Q: What does DFT-r2SCAN give for an In atom (with a share of the trapped electrons; neighbours O at 2.19, 2.22, 2.25 and 2.42 Å; nearest metal In at 2.93 Å; 1.65 Å from the defect) at an O vacancy (charge 0; the missing O was bonded to 2 In and 1 Zn; nearest metals In at 1.6 Å, In at 1.7 Å, Zn at 2.2 Å, Ga at 3.2 Å and Zn at 3.3 Å) in a-InGaZnO4 (low density, 5.24 g/cc) (remark: such values missed their lab check, which had only other elements; a learned potential made the glass)?
A: The ¹¹⁵In C_Q is 315 MHz and the electric-field-gradient (EFG) asymmetry η is 0.81.